First-principles data

## orthorhombic Al2NP (No. 31)
r2SCAN+D4 results
cell volume per atom: 14.5 Å^3/atom

## hexagonal Sr-Ag-Sn compound SrAg2Sn3 (No. 191)
HSE06 results
calculated band gap: 0.00 eV